Computed values

Crystal & Space group & Theory & Result \\
\hline
HgAtF & P$\bar{1}$ & r²SCAN+rVV10 shifted to the HSE06 gap & long-wavelength index of refraction 2.35; high-frequency dielectric constant 5.54; real part of the complex refractive index at 589 nm 2.59; Δn (long-wavelength limit) 0.700; birefringence at a wavelength of 589 nm 1.128; photon energy hν at the 1 per micron onset of direct absorption 1.53 eV \\
RbBe2MoF8 & R-3 & r²SCAN+U shifted to the HSE06 gap & long-wavelength index of refraction 1.46; high-frequency dielectric constant 2.12; real part of the complex refractive index at 589 nm 1.47; Δn (long-wavelength limit) 0.005; birefringence at a wavelength of 589 nm 0.005; Abbe value 77 \\